Computed values

We ran DD-RSH-CAM on the Hᵢ defect in Sc₂CdSe₄ (Fd3̄m) and found that its E(+/0) - E_VBM is 1.69 eV and its donor ionization energy (+/0) is 0.01 eV.
We ran r²SCAN with HSE06 band edges on the Ce_Ta defect in B-tantala (C2/c) and found that its E(+/-) - E_VBM is 0.90 eV, its E_CBM - E(+/-) is 3.79 eV, its E(-/2-) - E_VBM is 3.85 eV and its E_CBM - E(-/2-) is 0.84 eV.
When O on N's site in Sr3GaN3 (P63/m) is calculated with r²SCAN with HSE06 band edges, the E(+/0) - E_VBM is 1.41 eV and the donor ionization energy (+/0) is 0.02 eV.
We ran r²SCAN with HSE06 band edges on the Co_Zr defect in ZrCa₂O₄ (Pbam) (remark: further charges may be stable) and found that its E(+/0) - E_VBM is 1.21 eV, its donor ionization energy (+/0) is 4.26 eV, its acceptor ionization energy (0/-) is 1.86 eV, its E_CBM - E(0/-) is 3.60 eV, its E(-/2-) - E_VBM is 3.12 eV and its E_CBM - E(-/2-) is 2.35 eV.
When Te vacancy in defect chalcopyrite ZnGa2Te4 (I-4) is calculated with DD-RSH-CAM, the E(2+/0) - E_VBM is 0.46 eV, the E_CBM - E(2+/0) is 1.51 eV, the acceptor ionization energy (0/-) is 1.56 eV, the E_CBM - E(0/-) is 0.41 eV, the E(-/2-) - E_VBM is 1.57 eV and the E_CBM - E(-/2-) is 0.40 eV.
We ran DD-RSH-CAM on O vacancy in DyMoO4Cl (C2/m) (site 4i at 0.46 0 0.2) (remark: further charges may be stable; 4f levels left out) and found that its E(2+/+) - E_VBM is 2.70 eV, its E_CBM - E(2+/+) is 2.53 eV, its E(+/0) - E_VBM is 4.38 eV and its donor ionization energy (+/0) is 0.85 eV.
When a vanadium-on-Ca substitution in dicalcium hexaborate (Ca₂B₆O₁₁) (P2₁/c) (4e Wyckoff site, (x, y, z) = (0.42, 0.16, 0.64)) is calculated with r²SCAN with HSE06 band edges, the E(0/2-) - E_VBM is 5.83 eV, the E_CBM - E(0/2-) is 1.69 eV, the E(2-/3-) - E_VBM is 6.88 eV and the E_CBM - E(2-/3-) is 0.64 eV.
We ran HSE06 on the Tmᵢ defect in AgTmSe₂ (P2₁2₁2₁) (remark: From another starting structure this defect rearranged the whole cell, so a lower form exists, its energies are upper limits, and its levels may be wrong; 4f levels left out) and found that its E(3+/2+) - E_VBM is 1.53 eV, its E_CBM - E(3+/2+) is 0.52 eV, its E(2+/+) - E_VBM is 1.75 eV, its E_CBM - E(2+/+) is 0.30 eV, its E(+/0) - E_VBM is 1.96 eV and its donor ionization energy (+/0) is 0.09 eV.
When Ga on Si's site next to a vacancy of C in 4H-SiC (P63mc) is calculated with HSE06, the E(+/0) - E_VBM is 2.07 eV, the donor ionization energy (+/0) is 1.07 eV, the acceptor ionization energy (0/-) is 2.46 eV and the E_CBM - E(0/-) is 0.68 eV.
We ran r²SCAN on the Oᵢ–Cl_O pair in α-aluminum oxide and found that its E(2+/+) - E_VBM is 0.20 eV and its E(+/-) - E_VBM is 2.98 eV.
We ran DD-RSH-CAM on S on Cd's site in CdBeS2 (Pna21) and found that its E(2+/+) - E_VBM is 0.27 eV, its E_CBM - E(2+/+) is 3.88 eV, its E(+/0) - E_VBM is 1.34 eV, its donor ionization energy (+/0) is 2.81 eV, its acceptor ionization energy (0/-) is 2.18 eV and its E_CBM - E(0/-) is 1.97 eV.
When the Va_C defect in rhombohedral boron carbide (site at 0 0 0, multiplicity 3, Wyckoff letter a) is calculated with r²SCAN with HSE06 band edges, the acceptor ionization energy (0/-) is 1.59 eV and the E_CBM - E(0/-) is 0.94 eV.
When the Mg_Ga defect in AlGa₇P₈ (F4̄3m) (on the 24g position, fractional coordinates 0.0, 0.25, 0.25) is calculated with r²SCAN with HSE06 band edges, the acceptor ionization energy (0/-) is 0.07 eV and the E_CBM - E(0/-) is 2.20 eV.
We ran HSE06 on the Mg_Ge defect in Mg₆GeO₈ (Fm3̄m) (remark: further charges may be stable) and found that its E(-/2-) - E_VBM is 1.93 eV and its E_CBM - E(-/2-) is 4.26 eV.
We ran r²SCAN with HSE06 band edges on the Va_O defect in Al₂CaSr₅O₈F₂ (Fmm2) (8c (0, 0.15, 0.48)) (remark: further charges may be stable) and found that its E(2+/+) - E_VBM is 3.32 eV, its E_CBM - E(2+/+) is 2.68 eV, its E(+/0) - E_VBM is 3.41 eV and its donor ionization energy (+/0) is 2.58 eV.
When S vacancy in Mg3Se2S (Cc) is calculated with r²SCAN+rVV10 with HSE06 band edges, the E(2+/+) - E_VBM is 1.87 eV, the E_CBM - E(2+/+) is 1.98 eV, the E(+/0) - E_VBM is 1.95 eV and the donor ionization energy (+/0) is 1.90 eV.